Simulation summary

Crystal	Symmetry	Case	Method	Result
RuVSi	F4̄3m	-	MACE-MPA-0 (machine-learned potential)	bulk modulus 184 GPa
AlTi₃C	Pm3̄m	(001) plane strained biaxially by -1.5%	r2SCAN meta-GGA	theoretical band gap 0.00 eV